* a-HfO2 slab with 6.7 surface OH per nm², reaction O-H* + Ru(tmm)(CO)3 → O-Ru(CO)3(tmm·H)* (Ru(tmm)(CO)3 = tricarbonyl(trimethylenemethane)ruthenium), 1.19 nm² periodic slab model: r²SCAN+rVV10 (remark: not checked against measurements; one patch of a glass that a learned potential made) reaction energy (from the separated reactants to the adsorbed products) -0.68 eV
* Si(110) with one H bonded to every outermost Si atom, etch step (*Si)(*SiH)SiF2 + F(g) → (*SiH)SiF3 + *Si• (F• breaking the Si-Si back bond; once the site has reacted with 1 HF), in-plane supercell area: 1.25 nm2: HSE06-D3(BJ)//r²SCAN+rVV10 (remark: not checked against measurements) reaction energy (from the separated reactants to the product) -4.39 eV
* *CCHOH → *CCHO + *H over Ru(0001): rev-vdW-DF2 (remark: not checked against measurements) reaction energy (each species adsorbed separately) -0.17 eV
* Cu2O(100) with a bridging OH density of 5.6 nm⁻², as a model of the native oxide on Cu, reaction C4H9S* + H2 → BuSH + H* at a full inhibitor layer of butanethiol (bound by BuSH + OH* → C4H9S* + H2O; 5.6 per nm²), 1.43 nm² periodic slab model: ωB97M-V//r²SCAN+rVV10 (remark: r2SCAN+rVV10 missed its lab check on layers' densities and losses) reaction energy (from the separated reactants to the adsorbed products) 1.41 eV, reaction energy (from the separated reactants to the separated products) 1.73 eV, desorption energy of the gaseous product 0.32 eV
* bare (110) facet of In0.5Ga0.5As, etch step *AsH2 + *AsH → *As + AsH3(g) (AsH3 forming from AsH2 and a neighbouring AsH; once the site has reacted with 3 HF), in-plane supercell area: 1.46 nm2: rev-vdW-DF2//r²SCAN+rVV10 (remark: not checked against measurements; other bonds change too; the alloy is an ordered stand-in; the initial surface may have a lower form) reaction energy (to the separated products, at the best site found) 0.95 eV
* non-crystalline SiOCN with 11 atom % H (represented by Si40O40N18C10H14), reaction Si-O + H2 → Si-H + H-O of one molecule with one Si-O bond, for one 1.67 Å Si–O bond selected for low transition-state energy, attacked Si coordinated by 3 O and 1 C, leaving O by 2 Si, Si–O–Si angle 158°: r²SCAN on r²SCAN+rVV10 geometries (remark: the same calculation in r2SCAN+rVV10 missed its lab check on reaction energies; the glass is a bond-switching model) reaction energy (from the free gas and the empty glass, negative if favourable) 1.02 eV
* the reaction Mo((CH3)3CN)(NH)* → Mo((CH3)3CNH)N* on Mo/N-terminated β-Mo2N(001): optB88-vdW//rev-vdW-DF2 (remark: this method puts whole depositions too far uphill; the program warned about an electronic state) reaction energy (each species adsorbed separately) 0.64 eV
* a-Ta2O5 slab with 4.7 surface OH per nm², reaction O-[C5H13O2Si]* + Hf(NMe2)4 → O-Hf(NMe2)3* + [C5H13O2Si]NMe2 (Hf(NMe2)4 = tetrakis(dimethylamido)hafnium) at a full inhibitor layer of trimethoxy(propyl)silane (bound by Si(nPr)(OMe)3 + H* → SiC5H13O2* + CH4O; 1.6 per nm²), less one molecule per cell,, 1.27 nm² periodic slab model: r²SCAN+rVV10 (remark: not checked against measurements; one patch of a glass that a learned potential made; other bonds change too; the slab has a lower form) reaction energy (from the separated reactants to the adsorbed products) -0.14 eV, reaction energy (from the separated reactants to the separated products) -1.48 eV